Simulation summary

Q: What does r²SCAN give for Th₃RhIr₂Sn₃ (space group P6̄2m)?
A: The formation energy from the elements is -0.98 eV atom⁻¹.